Computed values

K2CoO3 (Cmce, No. 64), species: H2O / r2SCAN / energy release (−ΔE) on reactive uptake of H2O: 1.07 eV per molecule / first-step gravimetric H2O capacity: 6.5 %
Na2BeO2 (Ibam), species: H2O Na / r2SCAN / energy release (−ΔE) on reactive uptake of H2O: 1.73 eV per molecule / first-step gravimetric H2O capacity: 20.7 % / energy given off on taking up solid Na: 0 eV per Na atom / first-step mass gain due to Na uptake: 0.0 %